Computed values

crystal, case, functional, remark, total energy referenced to the bulk monoclinic (P21/c) crystal and isolated H₂O molecules at T = 0 K [meV per cation], "bulk energy difference ΔE, parent phase minus monoclinic (P21/c) phase [meV per cation]"
"substrate-free ZrO₂ film 6 cation layers thick, cut parallel to the (001) plane of the antipolar Pbca crystal", "H₂O adsorbed on both surfaces at 2 per 53 Å² each, indexed to lattice parameters 10.1, 5.3 and 5.1 Å", r2SCAN+rVV10, not checked against measurements, 189.0, 21.0
"substrate-free HfO₂ film 6 cation layers thick, cut parallel to the (001) plane of the antipolar Pbca crystal", "H₂O adsorbed on both surfaces at 5 per 52 Å² each, indexed to lattice parameters 10.0, 5.2 and 5.0 Å", r2SCAN+rVV10, not checked against measurements, -25.3, 24.0